DFT results

Calculations on In incorporated on the Al sublattice (In<sub>Al</sub>) in rhombohedral ZnAl (R-3m, No. 166) (on 1 of 16 sublattice sites) with PET-OMat-S (machine-learned potential) yield a substitution energy of 0.6 eV.

With revPBE, we obtain for Te substituting for Sb in Ga2Al2As3Sb (Pmm2) (1 in 4) (remark: doubtful: it includes the strain energy of another functional's geometry) a substitution energy of 0.2 eV.

Calculations on Cl incorporated on the S sublattice (Cl<sub>S</sub>) (site 1 of 3) in trigonal Hf<sub>2</sub>ZrS<sub>6</sub> (P-3m1, No. 164) (on 1 of 24 sublattice sites) with MACE-MPA-0+D3(BJ) (machine-learned potential) yield a substitution energy of -0.7 eV.

Calculations on Mn incorporated on the Co sublattice (Mn<sub>Co</sub>) in Heusler FeCo<sub>2</sub>Ge (on 1 of 16 sublattice sites) with MACE-MPA-0 (machine-learned potential) yield a substitution energy of 0.3 eV.